Relaxed structures from a DFT study of the aqueous cleavage of the Sn-N bond of Sn(OH)3-NHSn(OH)3 (a cluster model of the oxidised surface of a nitride of Sn) by HF; 3 further explicit waters

They can include metastable forms and fragments. Learned potentials proposed many of the starting structures.

An intermediate (1 F, 14 H, 1 N, 9 O and 2 Sn atoms, singlet), relaxed in B3LYP-D4 in a continuum of water:
27
pbc="F F F"
O -1.551 0.865 0.855
Sn -0.17 1.61 -0.508
O 0.985 2.39 -1.992
O 0.376 3.093 0.773
N 1.33 0.153 0.151
Sn 1.019 -1.94 0.584
O 2.041 -1.7 2.323
O -0.183 -1.978 -1.253
O 0.462 -3.867 0.843
F 2.61 -2.402 -0.576
O -0.99 0.318 -1.905
O -0.892 -1.451 1.531
O -1.859 3.038 -1.193
H -2.451 0.876 0.493
H 1.44 3.189 -1.686
H -0.107 3.006 1.609
H -0.861 -1.514 2.501
H 2.058 -2.53 2.825
H -0.922 -2.607 -1.209
H 1.166 -4.462 0.542
H -2.215 3.601 -0.483
H -0.695 0.539 -2.803
H -0.563 -1.063 -1.575
H -1.228 -0.486 1.293
H 2.073 0.189 -0.556
H -2.627 2.588 -1.585
H 1.756 0.543 1

The products' complex (1 F, 14 H, 1 N, 9 O and 2 Sn atoms, singlet), relaxed in B3LYP-D4 in a continuum of water:
27
pbc="F F F"
O 1.315 1.035 -0.534
Sn -0.078 0.329 -1.786
O -1.658 0.993 -0.42
O 0.033 -1.578 -0.652
N 1.592 -0.509 -2.999
Sn 0.109 0.045 2.926
O 0.518 1.809 2.06
O 0.609 -1.6 1.865
O -0.801 -0.164 4.694
F 1.934 0.033 3.827
O -1.449 -0.766 -2.807
O -1.699 0.129 1.951
O -0.2 2.034 -2.887
H 0.96 1.355 0.325
H -2.547 0.868 -0.791
H 0.274 -1.564 0.338
H 2.399 0.124 -3.011
H 1.34 2.184 2.414
H 1.914 -1.408 -2.628
H -0.144 -0.248 5.404
H 1.517 -1.892 2.046
H -1.805 -0.255 -3.552
H -0.753 -2.141 -0.746
H -2.206 -0.694 2.027
H 1.308 -0.663 -3.972
H -0.806 1.936 -3.637
H -1.677 0.606 0.546
